First-principles data

optB86b-vdW on r2SCAN geometries predicts that vacancy-assisted Mn migration in NbSi2 (niobium disilicide) (P6222) (occupying the Nb lattice site, associated with a missing Nb atom) (remark: the same calculation in r2SCAN missed its lab check; an upper bound; a lower path may be missing) has an activation energy of diffusion at a fixed vacancy concentration of 4.43 eV.
PBEsol on r2SCAN geometries predicts that Sc migration by the vacancy mechanism in RhAl (Pm-3m) (on Rh's site, paired with a vacancy of Rh) (remark: the same calculation in r2SCAN missed its lab check; may not be converged with the cell's size; an upper bound) has an activation energy of diffusion at a fixed vacancy concentration of 3.49 eV.